Calculated properties

[r2SCAN+rVV10] atomic S adsorbed on the clean RuAl(110) surface, coverage 1.00 per nm²: shortest bond from adsorbate S to surface Al = 2.40 angstrom, shortest bond from adsorbate S to surface Ru = 2.26 angstrom
[r2SCAN+rVV10] EtSH/AlN(10-10) (clean surface), coverage 1.08 per nm², intact (remark: at best metastable, as a reacted form is lower in r2SCAN+rVV10): shortest bond from adsorbate S to surface Al = 2.43 angstrom, largest change in d(S–C) from the free to the adsorbed molecule = 0.016 angstrom
[r2SCAN+rVV10] EtSH adsorbed on bare α-Al2O3(0001), coverage 0.73 per nm², intact: shortest bond from adsorbate S to surface Al = 2.42 angstrom, largest change in d(S–C) from the free to the adsorbed molecule = 0.020 angstrom